First-principles data

PBE+U gives the neutral point defect V_Zr in ordered Zr0.5Ti0.5N in R-3m (28-atom supercell) a near-Fermi-level density of states (DOS, window half-width ≈ 0.4 eV) of 0.283 states/eV per atom. GGA-PBEsol predicts that ordered Hf0.5Ti0.5Si(11-20) surface in R-3m (film thickness 7.6 Å) has a near-Fermi-level density of states (DOS, window half-width ≈ 0.2 eV) of 0.828 states/eV per atom.